Calculated properties

Within rev-vdW-DF2, monoclinic SnGe₃Se₃Te (Pm) (remark: doubtful) is found to have an effective mass of electrons of 0.35 m0. L10 FeNi (P4/mmm) (uniaxial strain ε = -2% along [110]) was studied in PBEsol, where its mean ε_trans equals 0.789 %.